DFT results

## NaGaAs (C2/m)
PBEsol+D3 results
calculated band-gap energy: 0.19 eV